When Ti2PbSiO6 (P4mm, no. 99) is calculated with r2SCAN, the formation energy from the elements is -2.49 eV per atom.
When NiAl2 intermetallic (Immm, no. 71) is calculated with LAK, the D(E) averaged from about 0.2 eV below to about 0.2 eV above EF is 0.264 states/eV per atom and the avg. Fermi velocity vF is 7.499 10⁵ m/s.